{"compound": "AlN(10-10) on a RbErS2(10-11) substrate", "method": "r2SCAN+rVV10 with HSE06 band edges", "remark": "4f levels left out", "valence band offset E_v(film) − E_v(substrate) [eV]": -0.87, "conduction band offset E_c(film) − E_c(substrate) [eV]": 1.61}
{"compound": "interface between Sc5Si3 and Ge(111)", "method": "r2SCAN with HSE06 band edges", "electron injection barrier [eV]": 0.32, "hole injection barrier [eV]": 0.33}
{"compound": "SnO(001) on top of InP(100)", "method": "r2SCAN+rVV10", "shortest distance across the interface [Å]": 2.39}
{"compound": "Pd(111)/NaF(110) stack", "method": "r2SCAN+rVV10 with HSE06 band edges", "electron injection barrier [eV]": 4.31}
{"compound": "Pd3Te2(010)/AlP(110) interface", "method": "r2SCAN+rVV10 with HSE06 band edges", "remark": "this method failed a lab check: a barrier's change between two metals on one substrate", "electron injection barrier [eV]": 0.96, "hole injection barrier [eV]": 1.30}
{"compound": "Mg0.4375Zn0.5625Se/CdS heterojunction (substrate: MgS0.375Se0.625(001))", "method": "HSE06 + spin-orbit coupling", "conduction band offset E_c(second layer) − E_c(first layer) [eV]": -0.868, "valence band offset E_v(first layer) − E_v(second layer) [eV]": 0.260, "calculated band gap of the first layer [eV]": 2.711, "calculated band gap of the second layer [eV]": 2.103}
{"compound": "a-Ga0.8Si0.2O1.6/GaN", "method": "r2SCAN meta-GGA", "remark": "a learned potential made the glass", "density of the dielectric [g/cc]": 4.233, "high-frequency dielectric constant of the insulator": 2.976}
{"compound": "monolayer WSi2N4 on RuAl(110)", "method": "r2SCAN+rVV10", "unrelaxed work of adhesion [J m-2]": 0.415, "equilibrium interlayer distance d_eq [Å]": 3.331, "WF of the contact [eV]": 4.878, "vacuum-level shift ΔE_vac upon sheet adsorption [eV]": -0.776}
{"compound": "TiO(20-1) on top of AlSb(100)", "method": "r2SCAN+rVV10", "shortest distance across the interface [Å]": 2.66, "dipole-induced potential shift at the interface [eV]": -1.55}
{"compound": "TiO2(101) [I41/amd] on top of SnSe2(0001)", "method": "r2SCAN+rVV10", "interfacial work of separation [J m-2]": 0.27, "shortest distance across the interface [Å]": 2.92, "dipole-induced potential shift at the interface [eV]": 0.14}
{"compound": "CuAl2(110)/Nb2O5(100) interface", "method": "r2SCAN+rVV10 with HSE06 band edges", "remark": "this method failed a lab check: a barrier's change between two metals on one substrate", "electron injection barrier [eV]": 0.32, "hole injection barrier [eV]": 3.79}
{"compound": "Re3Ir deposited on a-Al2O3", "method": "r2SCAN meta-GGA", "remark": "a learned potential made the glass", "work function of the separated electrode [eV]": 4.716, "unrelaxed W_sep [J m-2]": 1.739}
{"compound": "In0.5Al0.5As0.375P0.625/GaAs heterojunction (substrate: AlAs0.5625P0.4375(001))", "method": "HSE06 + spin-orbit coupling", "conduction band offset E_c(second layer) − E_c(first layer) [eV]": -0.035, "valence band offset E_v(first layer) − E_v(second layer) [eV]": -0.460, "calculated band gap of the first layer [eV]": 1.874, "calculated band gap of the second layer [eV]": 1.379}
{"compound": "Cmcm VB(111) on Pnma BaI2(101)", "method": "r2SCAN+rVV10", "shortest distance across the interface [Å]": 2.69, "dipole-induced potential shift at the interface [eV]": 0.42}
{"compound": "PtAs2(110) on top of RbGeI3(110)", "method": "r2SCAN+rVV10", "interfacial work of separation [J m-2]": 0.66, "shortest distance across the interface [Å]": 2.55, "dipole-induced potential shift at the interface [eV]": -0.79}
{"compound": "two-layer FeNiTe4", "method": "r2SCAN+rVV10", "remark": "this method failed a lab check: work of separation", "work of adhesion [J m-2]": 0.492}